transition-state theory on r²SCAN+rVV10 (no better than guessing on published processes) run on bare Ru(0001) against SiOCH (modelled by methylated amorphous SiO₂ with 2.8 Si-CH₃ and 1.4 OH per nm²), initial uptake of bis(ethylcyclopentadienyl)ruthenium after the inhibitor bis(dimethylamino)dimethylsilane (100 Pa; a layer with a one-molecule gap in each cell wherever it stays, which leaves SiOCH with none), 10 Pa precursor partial pressure (remark: this method missed its lab check on sticking probabilities; first steps on ideal surfaces, not a film's selectivity; one patch of a glass that a learned potential made; the slab may have a lower form; this approach missed its lab check on selectivity; uptake on Ru(0001) may be too high; uptake on SiOCH may be too high) finished: log10 of the relative uptake rate on Ru(0001) versus SiOCH at 250 °C = 18.6, log10 of the relative uptake rate on Ru(0001) versus SiOCH at 350 °C = 15.6